Calculated properties

S solute occupying an interstitial site at a Σ75 (3 -4 0)/(2 -11 10) asymmetric boundary in bcc Mo, θ = 52.2° (site ranked 31 of 93 from the most stable by a learned potential, 0.67 solute atoms per nm²) was studied in r2SCAN + Landauer transport (remark: this method missed its lab check on pure metals' clean boundaries; the solute changed the boundary's structure), where its solute contribution to the specific grain boundary resistance equals 0.101 fΩ m², its Sharvin-corrected specific resistance equals 1.05 fΩ m², its mean electron reflection probability for incidence from the (3 -4 0) grain equals 55.5 %, its mean electron reflection probability for incidence from the (2 -11 10) grain equals 54.8 % and its area-normalized Landauer conductance equals 0.5277 ×10¹⁵ S/m².